Computed values

WC predicts that NaBiSeS [I4_1md] (remark: doubtful: it includes the strain energy of another functional's geometry) has a ΔH_mix relative to NaBiS2 (I41/amd) and NaBiSe2 (I41/amd) of 9.967 meV atom⁻¹. PBEsol+D3(BJ) gives Na2Bi2Se3S [Imm2] (remark: doubtful: it includes the strain energy of another functional's geometry) a ΔH_mix relative to NaBiS2 (I41/amd) and NaBiSe2 (I41/amd) of 7.772 meV atom⁻¹.